First-principles data

compound & case & method & remark & result \\
\hline
bimolecular gas-phase exchange MoCl4 + SiH(CH3)3 → MoHCl3 + SiCl(CH3)3 & - & PBE0-D3(BJ)//ωB97X-D3(BJ) & not checked against measurements & TS enthalpy relative to isolated reactants (triplet surface, T = 298 K) 56.7 kJ/mol \\
the gas-phase ligand exchange MoCl4 + Zn(C2H5)2 → Mo(C2H5)Cl3 + Zn(C2H5)Cl & - & PBE0-D3(BJ)//ωB97X-D3(BJ) & not checked against measurements; a lower saddle may exist & TS enthalpy relative to isolated reactants (triplet surface, T = 298 K) -13.5 kJ/mol \\
the gas-phase abstraction Ru(CH2CHCHCH2)(PhEt) + Cl → Ru(cyclo[C(CHCH3)CHCHCHCHCH])(CH2CHCHCH2) + HCl & PhEt: ethylbenzene & r2SCAN-D4//ωB97X-D3(BJ) & the same calculation in ωB97M-V missed its lab check on activation energies; the saddle lies below the separated products & doublet TS enthalpy relative to isolated reactants (T = 298 K) -81.9 kJ/mol \\
bimolecular gas-phase exchange Al(CH3)2Cl + SiH2Cl2 → Al(CH3)Cl2 + SiH2ClCH3 & - & ωB97M-V//ωB97X-D3(BJ) & not checked against measurements & ΔH‡ (298 K, singlet path, vs. separated reactants) 70.8 kJ/mol \\
gas-phase reaction TaF5 + H2 → TaHF4 + HF & - & ωB97M-V//PBE0-D3(BJ) & not checked against measurements; the saddle lies below the separated products & apparent enthalpy barrier of the single step at 298 K, relative to infinitely separated reactants 148.6 kJ/mol; single-step activation free energy from separated reactants at 298 K and 1 bar 181 kJ/mol; single-step activation free energy from separated reactants at 500 K and 1 bar 204 kJ/mol; single-step activation free energy from separated reactants at 700 K and 1 bar 228 kJ/mol \\
the gas-phase reaction TaCl4(NiPr2) → TaHCl4 + iPrN=CMe2 & - & r2SCAN-D4//PBE0-D3(BJ) & not checked against measurements; the saddle lies below the separated products & single-step barrier height in enthalpy at 298 K 177.1 kJ/mol \\
gas-phase reaction AsH2(NMe2) → AsH3 + MeN=CH2 & - & ωB97M-V//PBE0-D3(BJ) & not checked against measurements & single-step barrier height in enthalpy at 298 K 335.9 kJ/mol; ΔG^‡ for one step at 298 K, 1 bar 337 kJ/mol; ΔG^‡ for one step at 500 K, 1 bar 338 kJ/mol; ΔG^‡ for one step at 700 K, 1 bar 338 kJ/mol \\
gas-phase oxidative addition RhCp + CH3OH → RhH(CH3O)Cp & - & PBE0-D3(BJ)//ωB97X-D3(BJ) & the same calculation in ωB97M-V missed its lab check on activation energies & ΔH‡ (298 K, singlet path, vs. separated reactants) 2.1 kJ/mol \\